First-principles data

Calculations on Zr2Si3 (Pmmn) (spin-orbit: if heavy) with phonons alone in r2SCAN, at 300 K yield a phonon-limited electrical resistivity at 300 K (r2SCAN, including any spin-orbit correction) of 21.66 μΩ-cm and a r2SCAN electron mean free path at 300 K, including any spin-orbit correction of 10.1 nm. Calculations on YThSbAs (R3m) (spin-orbit: if heavy) with the Boltzmann equation for a metal (on r2SCAN's electron-phonon coupling, with PBEsol's spin-orbit correction) yield a phonon-limited electrical resistivity at 300 K (r2SCAN, including any spin-orbit correction) of 29.33 μΩ-cm, a r2SCAN electron-phonon resistivity at 300 K in the lowest-resistivity direction, including any SOC correction of 27.78 μΩ-cm, a maximum-to-minimum directional resistivity ratio from r2SCAN with any spin-orbit coupling correction of 1.09, a r2SCAN electron mean free path at 300 K, including any spin-orbit correction of 7.3 nm, a τ_Drude(300 K) of 11.4 fs and a r2SCAN resistivity of a square wire of width 8 nm at 300 K, including any spin-orbit correction of 58.2 μΩ-cm. Calculations on Nb2Zn5Al (P4/mmm) (spin-orbit: if heavy) with phonons alone in r2SCAN, at 300 K yield a phonon-limited electrical resistivity at 300 K (r2SCAN, including any spin-orbit correction) of 9.71 μΩ-cm and a r2SCAN electron mean free path at 300 K, including any spin-orbit correction of 18.2 nm. With phonons alone in r2SCAN, at 300 K, we obtain for tetragonal La3Ru2P2O4 (I4/mmm, #139) (spin-orbit: if heavy) a phonon-limited electrical resistivity at 300 K (r2SCAN, including any spin-orbit correction) of 30.68 μΩ-cm and a r2SCAN electron mean free path at 300 K, including any spin-orbit correction of 12.6 nm. Calculations on tetragonal NiRuAl2 (P4/mmm, #123) (spin-orbit: if heavy) with phonons alone in r2SCAN, at 300 K yield a phonon-limited electrical resistivity at 300 K (r2SCAN, including any spin-orbit correction) of 4.05 μΩ-cm and a r2SCAN electron mean free path at 300 K, including any spin-orbit correction of 46.6 nm. With phonons alone in r2SCAN, at 300 K, we obtain for anti-post-perovskite V3PN (spin-orbit: if heavy) a phonon-limited electrical resistivity at 300 K (r2SCAN, including any spin-orbit correction) of 65.34 μΩ-cm and a r2SCAN electron mean free path at 300 K, including any spin-orbit correction of 2.0 nm. Calculations on Ca3N (R-3c) (spin-orbit: if heavy) with phonons alone in r2SCAN, at 300 K yield a phonon-limited electrical resistivity at 300 K (r2SCAN, including any spin-orbit correction) of 13.86 μΩ-cm and a r2SCAN electron mean free path at 300 K, including any spin-orbit correction of 18.0 nm. With the Boltzmann equation for a metal (on r2SCAN's electron-phonon coupling, with PBEsol's spin-orbit correction), we obtain for orthorhombic RhIr2Sn3 (Pmc2_1, #26) (spin-orbit: if heavy) a phonon-limited electrical resistivity at 300 K (r2SCAN, including any spin-orbit correction) of 6.80 μΩ-cm, an e-ph-limited resistivity at 300 K, minimised over current direction of 2.43 μΩ-cm, a resistivity anisotropy ρ_max/ρ_min of 28.22, a r2SCAN electron mean free path at 300 K, including any spin-orbit correction of 23.6 nm, a Drude momentum relaxation time of electrons at 300 K in r2SCAN, with any spin-orbit coupling correction included of 26.0 fs and a r2SCAN resistivity of a square wire of width 8 nm at 300 K, including any spin-orbit correction of 4.2 μΩ-cm. Calculations on rhombohedral Fe4Co3IrAl5Si3 (R3m, #160) (spin-orbit: if heavy) with the Boltzmann equation for a metal (on r2SCAN's electron-phonon coupling, with PBEsol's spin-orbit correction) yield a phonon-limited electrical resistivity at 300 K (r2SCAN, including any spin-orbit correction) of 3.32 μΩ-cm, a r2SCAN electron-phonon resistivity at 300 K in the lowest-resistivity direction, including any SOC correction of 3.32 μΩ-cm, a maximum-to-minimum directional resistivity ratio from r2SCAN with any spin-orbit coupling correction of 1.01, a r2SCAN electron mean free path at 300 K, including any spin-orbit correction of 81.7 nm, a Drude momentum relaxation time of electrons at 300 K in r2SCAN, with any spin-orbit coupling correction included of 115.4 fs and a r2SCAN resistivity of a square wire of width 8 nm at 300 K, including any spin-orbit correction of 31.9 μΩ-cm. Calculations on ZrCuSiAs (P4/nmm) (spin-orbit: if heavy) with phonons alone in r2SCAN, at 300 K yield a phonon-limited electrical resistivity at 300 K (r2SCAN, including any spin-orbit correction) of 17.77 μΩ-cm and a r2SCAN electron mean free path at 300 K, including any spin-orbit correction of 18.5 nm. Calculations on rhombohedral Cs2LaS2 (R-3m, #166) (spin-orbit: if heavy) with phonons alone in r2SCAN, at 300 K yield a phonon-limited electrical resistivity at 300 K (r2SCAN, including any spin-orbit correction) of 46.80 μΩ-cm and a r2SCAN electron mean free path at 300 K, including any spin-orbit correction of 15.0 nm. Calculations on tetragonal YSc4N4 (I4/m, #87) (spin-orbit: if heavy) with phonons alone in r2SCAN, at 300 K yield a phonon-limited electrical resistivity at 300 K (r2SCAN, including any spin-orbit correction) of 27.80 μΩ-cm and a r2SCAN electron mean free path at 300 K, including any spin-orbit correction of 10.4 nm.